When MnGa2O4 (Fd-3m, No. 227) is calculated with r2SCAN+U, the energy of formation is -2.17 eV/atom.
When BPSeS2 (P-1, No. 2) is calculated with r2SCAN+rVV10, the volume is 20.3 Å³/atom.
When ordered In0.75Ga0.25Bi (P-43m, No. 215) is calculated with r2SCAN+rVV10, the energy of formation is 0.06 eV/atom.
When AgAuInGaO4 (P2/c, No. 13) is calculated with HSE06 hybrid DFT, the net moment is 0.00 μB/atom.
When Ba2Bi3TaO12 (P-31m, No. 162) is calculated with r2SCAN+rVV10, the density is 6.98 g/cm³, the energy above competing phases is 45 meV/atom and the cohesive energy is 4.96 eV/atom.
When the NaCoMnO4 (0 1 0) surface (Pmmn, No. 59) (another termination) is calculated with r2SCAN meta-GGA, the surface energy is 0.69 J/m2.
We ran r2SCAN meta-GGA on the SrNiGa2Ge (1 0 1) surface (I4mm, No. 107) (spin-restricted) and found that its surface energy is 1.03 J/m2.
When the Ti2Ni3Pd3 (10-10) surface (P63/mmc, No. 194) (spin-restricted) is calculated with r2SCAN meta-GGA, the surface energy is 2.09 J/m2.
When Ni3Ga2GeSi3 (P3m1, No. 156) is calculated with r2SCAN meta-GGA, the bulk modulus is 143 GPa.
When Ca_La in La2GaAlO6 (R-3, No. 148) is calculated with the study of a defect (r2SCAN, against HSE06's band edges, with one trapped carrier's self-interaction removed), the defect's formation energy in mid-gap, under the growth that favours it is -0.44 eV.
We ran HSE06 hybrid DFT on Mg23RuMo8O48 (R3, No. 146) and found that its energy of formation is -2.39 eV/atom.
We ran r2SCAN meta-GGA on D024 ZrPd3 (P63/mmc, No. 194) and found that its shear modulus is 85 GPa and its Young's modulus is 222 GPa.
When GeB3O6 (P21/c, No. 14) is calculated with r2SCAN meta-GGA, the net moment is 0.00 μB/atom.
We ran r2SCAN meta-GGA on H_i in Sc3Zr3Ni2 (Cm, No. 8) and found that its binding energy of one added H atom is 1.01 eV, its volume that one added H atom takes up is 3.0 Å³ and its change of the cell's net moment with one H atom added is 0.00 μB.
We ran r2SCAN meta-GGA on BaSrNdAlSe5 (Fmmm, No. 69) (remark: 4f moments left out) and found that its net moment is 0.00 μB/atom.
We ran r2SCAN+rVV10 on Cs2LiAlAsP (P-1, No. 2) and found that its bulk modulus is 18 GPa.
When LaFe2Ge2 (I4/mmm, No. 139) (compare: mixture) is calculated with PBEsol against the same mixture relaxed again, the energy in PBEsol above the mixture of its competing phases is -38 meV per atom.
We ran r2SCAN meta-GGA on a neutral Ir vacancy in YIr3 (R-3m) (Ir-rich) and found that its defect formation energy is 0.61 eV.
We ran rev-vdW-DF2 on AcHfPS2 (Pnma, No. 62) and found that its density is 7.02 g/cm³ and its energy above competing phases is 144 meV/atom.
When the FePd5 (1 3 1) surface (Cmmm, No. 65) is calculated with r2SCAN meta-GGA, the work function is 4.97 eV.
We ran r2SCAN meta-GGA on the ZnCN2 (1 0 0) surface (I-4m2, No. 119) and found that its ionization energy is 5.91 eV.
We ran r2SCAN meta-GGA on La6Mg23 (Fm-3m) and found that its volume is 26.6 Å³/atom.
We ran r2SCAN meta-GGA on the (110) surface of Ba4LaSbSe4 (I4/m) and found that its surface energy is 0.46 J/m2.
When LiZn8GaSe2S8 (P21, No. 4) is calculated with r2SCAN meta-GGA, the net moment is 0.00 μB/atom.
We ran r2SCAN meta-GGA on the CaCu2In (1 1 0) surface (Fm-3m, No. 225) and found that its work function is 3.10 eV.
We ran PBE0 on Zr2W2C3 (C2/m, No. 12) and found that its computed band gap is 0.00 eV.
When KSc12Mg12B42 (P6/mmm, No. 191) is calculated with r2SCAN+rVV10, the energy of formation is -0.54 eV/atom.
We ran r2SCAN meta-GGA on ScZr2As (P42/n) and found that its energy of formation is -0.85 eV/atom.
We ran r2SCAN meta-GGA on the In2Te2Se (01-18) surface (R-3m, No. 166) (remark: perhaps lowered by a distortion) and found that its surface energy is 0.07 J/m2.
When Bi6WO12 (R-3, No. 148) is calculated with r2SCAN+rVV10, the net moment is 0.00 μB/atom.
When La2Pd3Ga7 (P-6m2) is calculated with r2SCAN meta-GGA, the volume is 18.6 Å³/atom.
When the Hf4OsIrPd2Sn2AsTe (10-14) surface (R3m, No. 160) is calculated with r2SCAN meta-GGA (remark: may be polar), the surface energy is 1.66 J/m2.